Calculated properties

Calculations on WMo3S6Se2 (Pm) (+1% uniaxial strain along [010]) with r2SCAN+D3(BJ) yield a length of lattice vector a of 5.528 Å, a lattice constant b of 3.235 Å, a cell length c of 12.52 Å, a crystallographic density D_x of 6.096 g/cc, an average distance from each atom to its closest neighbor of 2.418 Å and a minimum first-shell distance around Se of 2.521 Å.

Calculations on Al₂PAs (Cm) (at 3 gigapascals) with DFT-r2SCAN yield a computed direct band gap of 2.025 eV.